First-principles data

formula & symmetry & system & theory & remark & migration energy for two-dimensional diffusion in the (0 0 1) plane [eV] \\
\hline
WSe2 & P63/mmc & Sn migration by the interstitial mechanism, bulk 2H, charge +2 & HSE06 & r2SCAN's barrier changed by -0.26 eV from the smaller supercell to the larger, so it may not be converged in the cell's size & 1.25 \\